Simulation summary

| Compound | Symmetry | Method | Remark | Result |
|---|---|---|---|---|
| RbLaPbF₆ | P3, no. 143 | DFT (PBEsol) | without LO-TO splitting | top zone-centre optical mode 391 cm⁻¹ |
| IrPt | I41/amd | HSE06 hybrid DFT | - | average DOS within approximately ±0.2 eV of the Fermi level 0.809 states/eV per atom; mean Fermi velocity ⟨v_F⟩ 5.696 10⁵ m/s |